Simulation summary

Formula & Symmetry & System & Method & Remark & Result \\
\hline
alpha-Sn & - & Si substitutional, 1 out of 32 & PBEsol & doubtful & electronic density of states near the Fermi level (within about 0.4 eV) 0.088 states/eV per atom \\
SnSi5Ge5C & Pm & neutral Cu interstitial, 24-atom cell & PBE & - & electronic density of states near the Fermi level (within about 0.4 eV) 0.142 states/eV per atom \\
S7 Se1 Ta1 W3 & P3m1 & - & PBE+D3(BJ) & - & electronic density of states near the Fermi level (within about 0.4 eV) 0.181 states/eV per atom \\
Mo1 N3 W2 & Cm & - & rVV10 & - & electronic density of states near the Fermi level (within about 0.4 eV) 0.535 states/eV per atom \\
HfZrN2 & C2/m & - & r2SCAN+SOC & - & electronic density of states near the Fermi level (within about 0.4 eV) 0.300 states/eV per atom \\
As1 Ti1 & P6$_{3}$/mmc & neutral As-site vacancy (site 2 of 2), 32 atoms per supercell & PBEsol & - & electronic density of states near the Fermi level (within about 0.4 eV) 0.584 states/eV per atom \\
ThCu2Si2 & I4/mmm & - & r²SCAN & - & electronic density of states near the Fermi level (within about 0.4 eV) 0.266 states/eV per atom \\
O5 Ru1 W1 & Amm2 & N-for-O substitution (next to 2 W), 10% N-doped & PBEsol & - & electronic density of states near the Fermi level (within about 0.4 eV) 0.294 states/eV per atom \\
Ge2 Sb2 Sn1 Te6 & Cm & Ga-for-Ge substitution (site 1 of 2), 1 out of 6 & LDA & - & electronic density of states near the Fermi level (within about 0.4 eV) 0.208 states/eV per atom \\
Pt3 Ru5 & Pmm2 & Au-for-Pt substitution (site 3 of 3), 8.33% Au-doped & AM05 & - & electronic density of states near the Fermi level (within about 0.4 eV) 1.189 states/eV per atom \\
L11 NiCu & R-3m & - & PW91 & doubtful & electronic density of states near the Fermi level (within about 0.4 eV) 0.901 states/eV per atom; spin polarization near the Fermi level -23.68 %; largest atomic spin magnetic moment 0.221 Bohr magnetons \\
Pt1 S2 Se2 Ti1 & P-3m1 & Bi-for-S substitution, 1 out of 8 & rev-vdW-DF2 & - & electronic density of states near the Fermi level (within about 0.4 eV) 0.374 states/eV per atom \\
ZrNbC2 & R-3m & - & r²SCAN & - & electronic density of states near the Fermi level (within about 0.4 eV) 0.287 states/eV per atom \\
TiPdSi2 & Pmn21 & neutral Ti-on-Si antisite (next to 4 Pd, 4 Si and 3 Ti), 32-atom cell & PBE & - & electronic density of states near the Fermi level (within about 0.4 eV) 0.496 states/eV per atom \\
C1 Hf2 N1 & P4/mmm & Cl-for-N substitution, 1 out of 8 & r²SCAN & - & electronic density of states near the Fermi level (within about 0.4 eV) 0.217 states/eV per atom \\
B1 VC & - & - & LDA & - & electronic density of states near the Fermi level (within about 0.4 eV) 0.526 states/eV per atom \\